Relaxed structures from a DFT study of RuCp2 adsorbed on GaN(0001), with H on three in four of the top Ga atoms

They can include metastable forms and reference structures, such as a clean host or a free molecule. Learned potentials proposed many of the starting structures, and made any amorphous part.

A slab (C10Ga48H28N48Ru), relaxed in r2SCAN+rVV10 with the first 57 atoms held:
135
Lattice="11.0056 0 0 -5.5028 9.5311 0 0 0 32" pbc="T T F"
H 1.828 0.011 5
H -0.904 1.589 5
H 1.828 3.166 5
H 7.331 3.188 5
H 4.598 4.766 5
H 7.331 6.343 5
H 1.828 6.365 5
H -0.904 7.943 5
H 1.828 9.52 5
N 7.339 0.003 6.02
N 4.586 1.589 5.953
N 10.085 1.589 6.02
N 1.836 3.18 6.02
N 7.339 3.174 6.02
N -0.917 4.766 5.953
N 4.582 4.766 6.02
N -3.667 6.357 6.02
N 1.836 6.351 6.02
N -0.921 7.943 6.02
N 4.586 7.943 5.953
N -3.667 9.528 6.02
Ga 3.708 0.068 6.603
Ga 0.917 1.589 6.64
Ga 6.341 1.589 6.603
Ga 3.708 3.109 6.603
Ga -1.795 3.245 6.603
Ga 0.839 4.766 6.603
Ga 6.42 4.766 6.64
Ga -1.795 6.286 6.603
Ga 3.708 6.422 6.603
Ga 0.917 7.943 6.64
Ga 6.341 7.943 6.603
Ga 3.708 9.463 6.603
N 3.668 0 8.559
N 9.171 0 8.559
N 0.917 1.589 8.559
N 6.42 1.589 8.559
N -1.834 3.177 8.559
N 3.668 3.177 8.559
N 0.917 4.766 8.559
N 6.42 4.766 8.559
N -1.834 6.354 8.559
N 3.668 6.354 8.559
N -4.586 7.943 8.559
N 0.917 7.943 8.559
Ga 1.834 0 9.197
Ga 7.337 0 9.197
Ga -0.917 1.589 9.197
Ga 4.586 1.589 9.197
Ga 1.834 3.177 9.197
Ga 7.337 3.177 9.197
Ga -0.917 4.766 9.197
Ga 4.586 4.766 9.197
Ga -3.668 6.354 9.197
Ga 1.834 6.354 9.197
Ga -0.917 7.943 9.197
Ga 4.586 7.943 9.197
N 1.841 0.012 11.136
N 7.327 0.001 11.139
N -0.908 1.591 11.132
N 4.586 1.589 11.142
N 1.84 3.171 11.136
N 7.329 3.173 11.133
N 4.589 4.751 11.13
N 7.328 6.345 11.13
N 1.831 6.362 11.135
N -0.912 7.949 11.149
N -0.915 4.763 11.165
N 4.585 7.945 11.159
Ga -1.855 6.37 11.748
Ga 3.67 0.019 11.805
Ga 9.153 0.03 11.765
Ga 0.922 1.595 11.821
Ga 6.41 1.592 11.823
Ga 9.149 3.149 11.772
Ga 3.672 3.168 11.823
Ga 0.953 4.76 11.773
Ga 6.412 4.753 11.813
Ga 3.664 6.319 11.759
Ga 0.928 7.948 11.811
Ga -4.556 7.951 11.757
N 9.166 0.026 13.724
N 0.922 1.593 13.737
N 6.426 1.591 13.745
N 3.665 3.175 13.744
N 9.166 3.156 13.733
N 0.946 4.777 13.736
N 6.413 4.755 13.723
N 3.665 6.333 13.711
N -1.866 6.357 13.728
N -4.567 7.946 13.713
N 0.927 7.943 13.761
N -1.838 9.525 13.753
Ga -0.905 4.755 14.011
Ga 4.581 7.944 13.983
Ga -0.91 7.941 14.27
Ga 7.278 6.324 14.449
Ga 1.825 0.022 14.456
Ga 7.334 0.027 14.479
Ga -0.885 1.59 14.481
Ga 4.595 1.603 14.471
Ga 1.853 3.16 14.484
Ga 7.317 3.18 14.476
Ga 4.594 4.74 14.473
Ga 1.854 6.364 14.479
H 4.577 1.562 16.029
H 10.085 1.585 16.035
H 1.786 3.206 16.037
H 7.388 3.231 16.03
H 4.592 4.816 16.024
H 1.954 6.359 16.019
H 7.262 6.388 16.002
H -3.694 9.475 16.016
H 1.919 9.529 16.028
H -2.128 8.087 16.259
H -1.674 5.415 16.522
C -1.173 7.633 16.55
C -1.046 6.216 16.892
C -0.228 8.347 17.393
H -0.09 9.416 17.399
C 0.008 6.087 17.834
C 0.503 7.39 18.14
H 0.381 5.157 18.233
H -4.283 8.468 18.505
Ru -1.633 7.28 18.659
H 1.311 7.611 18.82
H 6.869 5.811 18.912
C -3.631 7.971 19.208
C -3.547 6.562 19.417
C -2.668 8.608 20.047
H 3.016 0.138 20.108
C -2.525 6.324 20.387
H -2.216 5.36 20.759
C -1.98 7.59 20.775
H -1.192 7.745 21.494

A slab (C10Ga48H28N48Ru), relaxed in r2SCAN+rVV10 with the first 57 atoms held:
135
Lattice="11.0056 0 0 -5.5028 9.5311 0 0 0 32" pbc="T T F"
H 1.828 0.011 5
H -0.904 1.589 5
H 1.828 3.166 5
H 7.331 3.188 5
H 4.598 4.766 5
H 7.331 6.343 5
H 1.828 6.365 5
H -0.904 7.943 5
H 1.828 9.52 5
N 7.339 0.003 6.02
N 4.586 1.589 5.953
N 10.085 1.589 6.02
N 1.836 3.18 6.02
N 7.339 3.174 6.02
N -0.917 4.766 5.953
N 4.582 4.766 6.02
N -3.667 6.357 6.02
N 1.836 6.351 6.02
N -0.921 7.943 6.02
N 4.586 7.943 5.953
N -3.667 9.528 6.02
Ga 3.708 0.068 6.603
Ga 0.917 1.589 6.64
Ga 6.341 1.589 6.603
Ga 3.708 3.109 6.603
Ga -1.795 3.245 6.603
Ga 0.839 4.766 6.603
Ga 6.42 4.766 6.64
Ga -1.795 6.286 6.603
Ga 3.708 6.422 6.603
Ga 0.917 7.943 6.64
Ga 6.341 7.943 6.603
Ga 3.708 9.463 6.603
N 3.668 0 8.559
N 9.171 0 8.559
N 0.917 1.589 8.559
N 6.42 1.589 8.559
N -1.834 3.177 8.559
N 3.668 3.177 8.559
N 0.917 4.766 8.559
N 6.42 4.766 8.559
N -1.834 6.354 8.559
N 3.668 6.354 8.559
N -4.586 7.943 8.559
N 0.917 7.943 8.559
Ga 1.834 0 9.197
Ga 7.337 0 9.197
Ga -0.917 1.589 9.197
Ga 4.586 1.589 9.197
Ga 1.834 3.177 9.197
Ga 7.337 3.177 9.197
Ga -0.917 4.766 9.197
Ga 4.586 4.766 9.197
Ga -3.668 6.354 9.197
Ga 1.834 6.354 9.197
Ga -0.917 7.943 9.197
Ga 4.586 7.943 9.197
N 1.826 0.009 11.131
N -0.912 1.604 11.13
N 1.826 3.179 11.133
N 7.342 3.182 11.136
N -0.919 4.767 11.144
N 4.594 4.763 11.132
N -3.661 6.341 11.137
N 1.825 6.351 11.136
N -0.915 7.935 11.149
N 1.833 9.526 11.132
N 4.586 1.59 11.166
N 4.586 7.94 11.159
Ga 9.169 0.035 11.755
Ga 0.911 1.6 11.817
Ga 6.454 1.594 11.773
Ga -1.831 3.186 11.824
Ga 3.646 3.205 11.773
Ga 0.906 4.761 11.82
Ga 6.424 4.759 11.822
Ga -1.835 6.336 11.813
Ga 3.651 6.324 11.765
Ga -4.553 7.934 11.76
Ga 0.928 7.938 11.798
Ga -1.855 9.514 11.752
N 9.173 0.021 13.707
N 0.913 1.597 13.727
N 6.446 1.574 13.738
N 3.661 3.198 13.733
N 9.168 3.18 13.746
N 0.922 4.761 13.74
N 6.422 4.758 13.735
N 3.661 6.329 13.729
N -4.564 7.939 13.713
N 0.925 7.943 13.733
N -1.866 9.526 13.739
N -1.843 6.361 13.77
Ga 4.59 1.599 14.017
Ga 4.586 7.941 13.983
Ga -0.913 7.944 14.274
Ga 1.78 0.026 14.468
Ga -0.906 1.614 14.474
Ga 1.813 3.174 14.479
Ga 7.353 3.195 14.481
Ga -0.906 4.75 14.477
Ga 4.618 4.761 14.482
Ga 1.826 6.33 14.454
Ga 7.319 6.333 14.473
Ga 1.861 9.514 14.452
H 10.081 1.534 16.025
H 1.876 3.146 16.032
H 7.281 3.133 16.035
H -0.9 4.788 16.035
H 4.569 4.765 16.035
H 1.849 6.399 16.015
H 7.236 6.368 16.023
H -3.752 9.5 16.011
H 1.95 9.485 16.005
H 0.298 7.734 16.281
H 5.451 0.896 16.531
C -0.64 8.229 16.555
C 4.79 0.119 16.896
H -1.808 6.493 17.387
C -1.626 7.555 17.384
C 3.725 0.292 17.82
C -2.327 8.541 18.123
H 3.386 1.236 18.215
H 2.496 7.479 18.491
Ru -0.196 8.561 18.669
H -3.152 8.355 18.792
H 7.753 0.556 19.1
C 1.812 7.898 19.214
C 1.676 9.282 19.53
H 0.704 6.097 19.95
C 0.85 7.166 19.975
C 0.623 9.41 20.488
C 0.114 8.101 20.765
H 5.776 0.801 20.926
H -0.685 7.864 21.451

A slab (C10Ga48H28N48Ru), relaxed in r2SCAN+rVV10 with the first 57 atoms held:
135
Lattice="11.0056 0 0 -5.5028 9.5311 0 0 0 32" pbc="T T F"
H 1.828 0.011 5
H -0.904 1.589 5
H 1.828 3.166 5
H 7.331 3.188 5
H 4.598 4.766 5
H 7.331 6.343 5
H 1.828 6.365 5
H -0.904 7.943 5
H 1.828 9.52 5
N 7.339 0.003 6.02
N 4.586 1.589 5.953
N 10.085 1.589 6.02
N 1.836 3.18 6.02
N 7.339 3.174 6.02
N -0.917 4.766 5.953
N 4.582 4.766 6.02
N -3.667 6.357 6.02
N 1.836 6.351 6.02
N -0.921 7.943 6.02
N 4.586 7.943 5.953
N -3.667 9.528 6.02
Ga 3.708 0.068 6.603
Ga 0.917 1.589 6.64
Ga 6.341 1.589 6.603
Ga 3.708 3.109 6.603
Ga -1.795 3.245 6.603
Ga 0.839 4.766 6.603
Ga 6.42 4.766 6.64
Ga -1.795 6.286 6.603
Ga 3.708 6.422 6.603
Ga 0.917 7.943 6.64
Ga 6.341 7.943 6.603
Ga 3.708 9.463 6.603
N 3.668 0 8.559
N 9.171 0 8.559
N 0.917 1.589 8.559
N 6.42 1.589 8.559
N -1.834 3.177 8.559
N 3.668 3.177 8.559
N 0.917 4.766 8.559
N 6.42 4.766 8.559
N -1.834 6.354 8.559
N 3.668 6.354 8.559
N -4.586 7.943 8.559
N 0.917 7.943 8.559
Ga 1.834 0 9.197
Ga 7.337 0 9.197
Ga -0.917 1.589 9.197
Ga 4.586 1.589 9.197
Ga 1.834 3.177 9.197
Ga 7.337 3.177 9.197
Ga -0.917 4.766 9.197
Ga 4.586 4.766 9.197
Ga -3.668 6.354 9.197
Ga 1.834 6.354 9.197
Ga -0.917 7.943 9.197
Ga 4.586 7.943 9.197
N 1.825 0.007 11.125
N -0.918 1.602 11.14
N 1.826 3.179 11.136
N 7.344 3.185 11.139
N 4.597 4.768 11.128
N -3.657 6.348 11.14
N 1.824 6.352 11.137
N -0.914 7.932 11.139
N 1.831 9.519 11.128
N 4.586 1.59 11.155
N -0.92 4.764 11.158
N 4.588 7.943 11.162
Ga 9.158 0.028 11.765
Ga 0.914 1.591 11.812
Ga 6.452 1.587 11.756
Ga -1.837 3.18 11.825
Ga 3.653 3.206 11.758
Ga 0.914 4.765 11.809
Ga 6.425 4.769 11.819
Ga 3.651 6.329 11.763
Ga -1.831 6.353 11.822
Ga -4.552 7.938 11.77
Ga 0.915 7.938 11.82
Ga -1.852 9.505 11.752
N 9.156 0.016 13.723
N 0.916 1.589 13.722
N 6.441 1.569 13.707
N 3.671 3.204 13.717
N 6.421 4.773 13.729
N 3.664 6.332 13.72
N -4.558 7.946 13.732
N 0.917 7.938 13.736
N -1.863 9.524 13.699
N 9.157 3.171 13.788
N 0.925 4.761 13.754
N -1.831 6.366 13.781
Ga 4.586 1.586 13.978
Ga 4.589 7.942 13.991
Ga -0.916 4.768 14.327
Ga 1.839 3.155 14.442
Ga 1.822 0.026 14.473
Ga -0.895 1.58 14.468
Ga 7.299 3.185 14.463
Ga 4.616 4.77 14.477
Ga 7.33 6.337 14.491
Ga 1.832 6.364 14.462
Ga -0.907 7.971 14.461
Ga 1.821 9.506 14.474
H 1.85 0.007 16.025
H 7.352 0.017 16.027
H 10.148 1.482 16.019
H 1.896 3.131 16.001
H 7.112 3.108 15.998
H 4.561 4.77 16.029
H 1.925 6.353 16.014
H 7.291 6.364 16.043
H -0.952 8.176 15.994
H 0.229 4.13 16.315
C -0.682 4.639 16.656
H 8.976 2.883 17.099
H 0.116 6.7 17.132
C -1.746 3.895 17.321
C -0.604 5.929 17.336
C -2.367 4.756 18.259
C -1.669 6.001 18.266
H 2.454 3.437 18.455
Ru -0.268 4.392 18.805
H 7.78 4.508 18.863
H -1.907 6.856 18.879
H 0.597 1.637 19.211
C 1.713 3.58 19.228
C 0.717 2.629 19.618
H 2.119 5.665 19.922
C 1.529 4.765 19.996
C -0.087 3.233 20.63
C 0.408 4.557 20.857
H -0.927 2.777 21.131
H 0.007 5.27 21.562
